Mg8RhAg2 [Immm] / r2SCAN / shear modulus: 30.3 GPa / Young's modulus: 77.6 GPa / Poisson ratio: 0.28 / density: 4.04 g/cm³ / hydrostatic bulk modulus: 58.3 GPa / universal anisotropy index: 1.3
Y4C2Te [Cmcm] / r2SCAN / shear modulus: 57.2 GPa / Young's modulus: 142 GPa / Poisson ratio: 0.24 / density: 5.57 g/cm³ / hydrostatic bulk modulus: 89.2 GPa / universal anisotropy index: 0.23
PdAgSn2 [P-3m1] / r2SCAN / shear modulus: 22.9 GPa / Young's modulus: 63.1 GPa / Poisson ratio: 0.38 / density: 8.70 g/cm³ / hydrostatic bulk modulus: 84.7 GPa / universal anisotropy index: 3.5
PbCoHBP2O9 [P-1] / r²SCAN+U / shear modulus: 37.4 GPa / Young's modulus: 95.3 GPa / Poisson ratio: 0.27 / density: 4.73 g/cm³ / hydrostatic bulk modulus: 68.8 GPa / universal anisotropy index: 0.56
VCu5Zn4 [P4/mmm] / r2SCAN / shear modulus: 48.9 GPa / Young's modulus: 131 GPa / Poisson ratio: 0.34 / density: 8.34 g/cm³ / hydrostatic bulk modulus: 136 GPa / universal anisotropy index: 5.6
CaLaAuSe3 [Cmcm] / r²SCAN+rVV10 / shear modulus: 19.2 GPa / Young's modulus: 51.2 GPa / Poisson ratio: 0.34 / density: 6.62 g/cm³ / hydrostatic bulk modulus: 51.5 GPa / universal anisotropy index: 2.0
TiAuGaAl [Pmmm] / r2SCAN / shear modulus: 62.6 GPa / Young's modulus: 163 GPa / Poisson ratio: 0.30 / density: 8.99 g/cm³ / hydrostatic bulk modulus: 134 GPa / universal anisotropy index: 0.13
MgHfZr2N4 [P2/m] / r2SCAN / shear modulus: 166 GPa / Young's modulus: 404 GPa / Poisson ratio: 0.21 / density: 7.91 g/cm³ / hydrostatic bulk modulus: 236 GPa / universal anisotropy index: 0.02
Ba2AuGe3 [Fmmm] / r2SCAN / shear modulus: 36.1 GPa / Young's modulus: 88.2 GPa / Poisson ratio: 0.22 / density: 6.85 g/cm³ / hydrostatic bulk modulus: 51.8 GPa / universal anisotropy index: 0.23
GaAsO4 [I-4] / r2SCAN / shear modulus: 15.5 GPa / Young's modulus: 38.6 GPa / Poisson ratio: 0.24 / density: 3.57 g/cm³ / hydrostatic bulk modulus: 24.6 GPa / universal anisotropy index: 0.99 [experiment: GaAsO4 (hexagonal, P3121): density = 4.2 g/cm³ (calculated from X-ray cell)]
Ca3Pt6Si2 [Im-3m] / r2SCAN / shear modulus: 63.6 GPa / Young's modulus: 165 GPa / Poisson ratio: 0.29 / density: 10.8 g/cm³ / hydrostatic bulk modulus: 133 GPa / universal anisotropy index: 0.19
BaInVF6 [P3m1] / r²SCAN+U / shear modulus: 20.0 GPa / Young's modulus: 52.3 GPa / Poisson ratio: 0.31 / density: 5.11 g/cm³ / hydrostatic bulk modulus: 44.9 GPa / universal anisotropy index: 0.15
Hf [P6/mmm] / r2SCAN / shear modulus: 68.6 GPa / Young's modulus: 171 GPa / Poisson ratio: 0.25 / density: 13.4 g/cm³ / hydrostatic bulk modulus: 112 GPa / universal anisotropy index: 0.24 [experiment: Hf (P63/mmc): density = 13.28 g/cm³ (298 K, from structural data); Hf (hcp, P63/mmc): shear modulus = 55.8 GPa, Poisson's ratio = 0.26 (298 K); Hf (hexagonal, P63/mmc): Young's modulus = 138 GPa (298 K); Hf (phase not stated): bulk modulus = 109 GPa (measurement temperature between 1 and 300 K)]
Ag2Al7 [P-31m] / r2SCAN / shear modulus: 37.9 GPa / Young's modulus: 100 GPa / Poisson ratio: 0.33 / density: 4.59 g/cm³ / hydrostatic bulk modulus: 96.2 GPa / universal anisotropy index: 0.64
Ca2NiIr2 [Immm] / r2SCAN / shear modulus: 46.4 GPa / Young's modulus: 122 GPa / Poisson ratio: 0.32 / density: 8.83 g/cm³ / hydrostatic bulk modulus: 102 GPa / universal anisotropy index: 1.3
Fe6Ga2Al [C2/m] / r2SCAN / shear modulus: 57.0 GPa / Young's modulus: 152 GPa / Poisson ratio: 0.34 / density: 7.39 g/cm³ / hydrostatic bulk modulus: 156 GPa / universal anisotropy index: 3.5